We ran HSE06 on r²SCAN geometries on a Ga atom (bonded to 4 O; 3.46 Å from the defect) at interstitial H (charge -1; as a hydroxyl; nearest metals Zn at 2.3 Å, Ga at 2.3 Å, Ga at 2.5 Å, Ga at 3.2 Å and Zn at 3.3 Å) in amorphous gallium-zinc oxide (1:1 Ga:Zn) (remark: such values missed their lab check; a learned potential made the glass; it may ionize in a larger cell; metals trap two of the electrons, and in HSE06 such forms are almost never as stable as charge +1; includes a lasting rearrangement of the glass) and found that its C_Q(⁷¹Ga) is -22.1 MHz.